Simulation summary

Q: What does r²SCAN give for the C_Si defect near the polar-face SiO$_{2}$/4H-SiC interface (0.8 Å into the 4H-SiC from interface 1, the Si face, (0001), of 4H-SiC against SiO2) (remark: one site in one model; a metastable level in HSE06; the same calculation in HSE06 missed its lab check)?
A: The (0/-1) charge transition level above the VBM of 4H-SiC is 2.37 eV.